Simulation summary

Compound  Space group  System  Theory  Remark  Result
Si-I  -  nearest-neighbor Au_Si–O_i pair, total magnetic moment 0 μB for q = +1 and 1 μB for q = 0  r2SCAN + one-dimensional multiphonon theory with HSE06 coupling  such values missed their lab check badly, and real capture can be far faster  hole capture cross section by direct multiphonon emission at 300 K for the defect in charge state 0 1.3e-14 cm²
HfZrO4  Pc, monoclinic  nearest-neighbor Mg_Hf–H_i pair, overall spin moment 1 μB when the defect charge is +2, 0 μB when it is +1, metastable arrangement when it is +1  HISS + one-dimensional multiphonon theory with HSE06 coupling  the host also self-traps holes; such values missed their lab check badly, and real capture can be far faster  hole capture cross section by direct multiphonon emission at 300 K for the defect in charge state +1 1.1e-16 cm²
4H-SiC  -  nearest-neighbor P_C–Sc_Si pair, on the quasi-cubic site of C and the quasi-cubic site of Si, net spin 1 μB at charge +1 and 0 μB at charge 0  r2SCAN + one-dimensional multiphonon theory with HSE06 coupling  near or past the s-wave limit, so it only shows fast capture; such values missed their lab check badly, and real capture can be far faster  hole capture cross section by direct multiphonon emission at 300 K for the defect in charge state 0 2.3e-14 cm²
monoclinic HfO2  -  nearest-neighbor Ba_Hf–F_O pair, oxygen site having 3 hafnium neighbours, mean distance 2.08 Å, excess of spin-up over spin-down worth 1 μB at charge 0 and 0 μB at charge -1  r2SCAN + one-dimensional multiphonon theory with HSE06 coupling  one charge is never the lowest (negative U); the host also self-traps holes; from an extrapolated curve; near or past the s-wave limit, so it only shows fast capture; such values missed their lab check badly, and real capture can be far faster  hole capture cross section by direct multiphonon emission at 300 K for the defect in charge state -1 4.9e-14 cm²
monoclinic ZrO2  -  Sr_Zr, overall spin moment 0 μB when the defect charge is 0, 1 μB when it is -1, metastable arrangement when it is 0  HSE06 + one-dimensional multiphonon theory  one charge is never the lowest (negative U); the carrier changes its orbital on the way; the host also self-traps holes; other routes probably dominate; such values missed their lab check badly, and real capture can be far faster  hole capture cross section by direct multiphonon emission at 300 K for the defect in charge state -1 3.5e-18 cm²; hole capture cross section by direct multiphonon emission at 150 K for the defect in charge state -1 1e-19 cm²; hole capture cross section by direct multiphonon emission at 450 K for the defect in charge state -1 2.1e-17 cm²; hole capture coefficient Cp at 300 K by direct multiphonon capture, initial charge state -1 2.2e-11 cm³/s; activation energy of the hole capture cross section near 300 K for charge state -1 0.13 eV
corundum (Al2O3)  -  Ta_i, overall spin moment 2 μB when the defect charge is -1, 1 μB when it is -2, metastable arrangement when it is -1  DD-r2SCAN + one-dimensional multiphonon theory with HSE06 coupling  one charge is never the lowest (negative U); such values missed their lab check badly, and real capture can be far faster  direct multiphonon electron capture cross-section at 300 K, charge state -1 9.4e-23 cm²
beta-Ga2O3  C2/m, monoclinic  nearest-neighbor C_O–H_i pair, oxygen site having 3 gallium neighbours, mean distance 1.91 Å, excess of spin-up over spin-down worth 1 μB at charge +2 and 0 μB at charge +1, charge +1 relaxed to a metastable form  HSE06 + one-dimensional multiphonon theory  it has rearranged away from the named sites; one charge is never the lowest (negative U); the host also self-traps holes; the repulsion is overstated; depends on where the coupling is taken; such values missed their lab check badly, and real capture can be far faster  hole capture cross section by direct multiphonon emission at 300 K for the defect in charge state +1 3.8e-19 cm²; hole capture cross section by direct multiphonon emission at 150 K for the defect in charge state +1 1.1e-20 cm²; hole capture cross section by direct multiphonon emission at 450 K for the defect in charge state +1 2.3e-18 cm²; hole capture coefficient Cp at 300 K by direct multiphonon capture, initial charge state +1 2.3e-12 cm³/s; activation energy of the hole capture cross section near 300 K for charge state +1 0.12 eV